Computed values

Compound, Symmetry, Theory, Remark, Heat of formation [eV atom⁻¹]
K2GeBr4, C2/m, r2SCAN, -, -1.47
Ag2SnGeTe4, Fmm2, SCAN+rVV10, doubtful: it includes the strain energy of another functional's geometry, -0.03
CoSnPb, Ima2, PET-OMat-S (machine-learned potential), -, 0.15
Na2SnZrTe4, P2/m, PET-OMAD-S (machine-learned potential), -, -0.76